DFT results

- diamond cubic Si in Fd-3m, interstitial Zr, charge +1, spin 3/2, about Td symmetry, nucleus: Si with 4 Si at 2.32 to 2.47 Å and 1 Zr at 2.53 Å, 2.53 Å from the atom with the most spin, mean of 4 alike: r2SCAN on HSE06 geometries (remark: the isotropic part lacks core polarization) Si-29 contact hyperfine constant -0.87 MHz, anisotropic part b of the silicon-29 hyperfine interaction (where A∥ = a + 2b) -1.00 MHz